Calculated properties

At the scalar-relativistic ωB97M-V level, a pair of neutral Ar and Ca atoms in vacuum (state: lowest found, energy reference: free atoms) (remark: not checked against measurements) shows an interaction energy (0.2 Å apart) of 7100.2 eV, an interaction energy (0.25 Å apart) of 4566.3 eV, an interaction energy (0.3 Å apart) of 3074.4 eV, an interaction energy (0.35 Å apart) of 2110.1 eV, an interaction energy (0.4 Å apart) of 1501.4 eV and an interaction energy (0.45 Å apart) of 1105.8 eV.

At the RPBE//r²SCAN+rVV10 level, the reaction HCl(g) → Cl(surface) + 1/2 H2(g) on Ru(0001) slab with a (2×2) O_hcp adlayer at ¼ ML and 11.9 added Cl adatoms per nm² (1.01 nm² supercell) (remark: r2SCAN+rVV10 missed its lab check; a rebuilt layer, which a real surface needn't reach) shows a mean reaction energy (from zero up to this coverage) of 0.14 eV.

According to DD-PBE0 on HSE06 geometries, the H_i defect in rutile TiO2 (P42/mnm) (charge 0, spin 1/2, about C1 symmetry, nucleus: Ti with 6 O at 1.90 to 2.01 Å, 3.56 Å from the atom with the most spin) (remark: not checked against measurements) has a quadrupole coupling eQVzz/h of ⁴⁷Ti of -15.2 MHz.

At the r2SCAN meta-GGA level, an In atom (bonded to 6 O at 2.14 to 2.28 Å) in amorphous multicomponent oxide with In, Ga and Zn cations in a mole ratio of 4:1:1 (pristine structure from quench run 4) (remark: such values missed their lab check, which had only other elements; a learned potential made the glass; the sign means little, as η is near 1) shows a quadrupole coupling C_Q of ¹¹⁵In of -159 MHz and a field-gradient asymmetry η of 0.95.

At the r²SCAN+rVV10 level, the removal of one surface atom as RhO2(g) on initially bare Rh(100), after adsorbing 13.9 O per nm² (1.15 nm² cell) (remark: not checked against measurements; a rebuilt layer, which a real surface needn't reach; an upper bound; r2SCAN+rVV10's magnetism here may be an artefact) shows a removal energy (at the easiest site found, with any ligands taken from the surface) of 5.15 eV.

At the PBEsol + Landauer transport level, Mn_Sc substitution at the Σ5 (210)[001] STGB in Cu3Au-type Al3Sc (GB solute coverage = 2.68 atoms nm⁻²) (remark: the same calculation in r2SCAN missed its lab check on pure metals' clean boundaries; what a magnetic solute adds depends strongly on the functional; may not be converged) shows a specific resistance added to the clean boundary's of 0.44 fΩ m², a specific resistance of 1.92 fΩ m², a mean electron reflection probability of 52.6 % and a Landauer conductance per area of 0.2743 ×10¹⁵ S/m².

At the rev-vdW-DF2 level, one In atom filling a single Ti vacancy 1.3 Å beneath the Al-terminated (110) facet of Al3Ti (In does not stay on-site when relaxed) (remark: this method missed its lab check on pure metals; not fully relaxed) shows a substitution energy (In taken from gaseous InH3 minus 3/2 H2, Ti returned to solid Ti) of -0.47 eV and a segregation energy (from the like site 4.0 Å deep, negative if this site is favored) of -0.51 eV.

According to TASK, a C dangling bond (backed by three C, a C on a Si site of the top layer) with P in place of the C near the interface of SiO2 on the polar faces of 4H-SiC (model 4) (1.1 Å into the 4H-SiC from interface 1, the Si face, (0001), of 4H-SiC against SiO2) (remark: one site in one model; shallow levels aren't counted) has a stable charge with the Fermi level at the VBM of 4H-SiC of 1 e and a stable charge with the Fermi level at the CBM of 4H-SiC of 0.00 e.

At the r²SCAN on HSE06 geometries level, a nearest-neighbor Vac_O–Vac_Sn pair in rutile SnO2 (charge state -1, total spin 1/2, approximate point group C1) shows a net spin on all the O atoms of 1.02 electrons and a net spin on all the Sn atoms of -0.02 electrons.

According to rev-vdW-DF2, the reaction MoO2Cl2(g) + 3 SiH4(g) → Mo(s) + SiCl2(g) + 2 SiH3OH(g) + 2 H2(g) (remark: this method missed its lab check, putting depositions too far uphill) has an electronic reaction energy of -0.97 eV, a reaction free energy with each gas at 1 bar (200 °C) of -1.58 eV, a reaction free energy with each gas at 1 bar (300 °C) of -1.74 eV and a reaction free energy with each gas at 1 bar (400 °C) of -1.90 eV.

At the r²SCAN+rVV10 level, one N2 molecule in phosphosilicate glass with one P to eight Si (modelled as Si32P4O74) (at one cell's lowest site, centred 3.21 Å from the nearest atom of the undisturbed glass, closest contact N to O 3.08 Å, at rest) (remark: the glass is a bond-switching model) shows a harmonic wavenumber of the guest with the glass held still (highest mode) of 2490 cm-1, a harmonic wavenumber of the guest with the glass held still (2nd highest mode) of 100 cm-1, a harmonic wavenumber of the guest with the glass held still (3rd highest mode) of 90 cm-1, a harmonic wavenumber of the guest with the glass held still (4th highest mode) of 70 cm-1, a harmonic wavenumber of the guest with the glass held still (5th highest mode) of 50 cm-1 and a harmonic wavenumber of the guest with the glass held still (6th highest mode) of 40 cm-1.

According to r²SCAN with half a core hole, a hydroxyl's O at interstitial H (charge +1) in amorphous oxide of In and Ga in the atomic ratio 1:1 (remark: such values missed their lab check; a learned potential made the glass; some sites include a lasting rearrangement of the glass) has a shift of the centroid of the O K-edge absorption (relative to the same atom without the defect, mean over 16 sites) of 1.52 eV, a shift of the centroid of the O K-edge absorption (relative to the same atom without the defect, lowest of 16 sites) of 1.15 eV, a shift of the centroid of the O K-edge absorption (relative to the same atom without the defect, highest of 16 sites) of 1.90 eV, a scatter (1σ) of the shift of the centroid of the O K-edge absorption (over 16 sites) of 0.24 eV, a shift of the centroid of the O K-edge absorption (relative to the same atom without the defect, mean over the 3 sites where it's bonded to 2 In) of 1.53 eV and a shift of the centroid of the O K-edge absorption (relative to the same atom without the defect, mean over the 5 sites where it's bonded to 2 In and 1 Ga) of 1.54 eV.

According to r2SCAN meta-GGA, missing oxygen atom in the amorphous Ga2O3 network (sample #3, 180 atoms) (remark: a learned potential made the glass; not checked against measurements) has a mean energy over all O sites, relative to the most stable form found (charge +2, each only locally relaxed) of 1.73 eV and a standard deviation of the energy over all O sites (charge +2, each only locally relaxed) of 0.79 eV.

At the r²SCAN+rVV10//rev-vdW-DF2 level, the surface reaction NH2N(ads) → NHN(ads) + H(ads) on the Mo/N-terminated (001) plane of β-Mo2N (remark: the same calculation in rev-vdW-DF2 missed its lab check) shows an activation barrier from the adsorbed reactant of 0.80 eV.

At the DFT (PBEsol) level, the band of the antisymmetric Mo-Cl stretch of Cl bonded to Mo (the higher in wavenumber of 2 such; one mode per cell) at the reacting site before the step O-MoCl4* + NH3 → O-MoCl3(NH2)* + HCl (earlier: MoCl5 binds at O-H and loses Cl as HCl) on α-cristobalite SiO2(101) with 4.9 single silanols per nm² (1.6 nm² cell) shows a mean length of the stretching bonds of 2.236 Å.

At the r²SCAN+rVV10 level, magnesium- and tantalum-codoped wurtzite AlN, with 16.7% and 8.33% of cation sites occupied, respectively ((0001) film with εxx = εyy = +2% in the film plane, one Al36Mg8Ta4N48 SQS supercell, all dipoles reversed together via the layered hexagonal structure) (remark: not checked against measurements) shows a switching barrier of 181.0 meV per formula unit, an energy of the reversed state relative to the start, with the dopants left in place of 6.4 meV per formula unit and a spontaneous polarization (half the charge switched along c) of 116.6 μC/cm².